Computed values

At the PBEsol on rescaled r²SCAN geometries level, O trapped at a vacancy in Ir (Fm-3m) (vacancies in equilibrium, under 1 bar each of H2O and H2, if no compound forms) (remark: not checked against measurements) shows a log10 of the oxygen solubility (atoms per host atom) at 100 °C of -61.3, a log10 of the oxygen solubility (atoms per host atom) at 400 °C of -34.6 and a log10 of the oxygen solubility (atoms per host atom) at 800 °C of -22.0.